DFT results

Ni2NpBN in Cmcm, #63 by r2SCAN -> E_f -0.84 eV per atom
PbSr3 in Pm-3m, #221, (100) face by PBE -> γ_surf 0.49 J/m^2
SiC: 4H-SiC with 3 H added and 1 Si removed, in charge state +1, structure d26e47 by r2SCAN -> energy change from the start -10.35 eV
portlandite (CaO2H2) by r²SCAN+rVV10 -> self-trapped hole (STH) binding energy 0.82 eV, self-trapped hole (STH) level above Ev 2.45 eV
VV (q = 0) in zinc-blende SiC with Ge and Sn on the cap and back sites, respectively, and strain components (+0.5%, +0.5%, +0.5%) by r²SCAN energies of spin-polarised determinants -> ES − ET 0.14 eV
defect chalcopyrite Ga2HgS4 by G₀W₀@r²SCAN -> theoretical Eg (G0W0) 3.04 eV [observed: band gap 2.79 eV (thiogallate, 300 K, indirect, optical)]
La2IrAg in Fm-3m, (110) surface by PBE -> γ_surf 0.64 J/m^2
3R-AlCuO2 by r2SCAN -> ρ 5.14 g/cm^3, energy above the lowest-energy combination of other phases -30 meV atom⁻¹, atomisation energy per atom 5.58 eV per atom [observed: density 5.06 g/cm³ (delafossite)]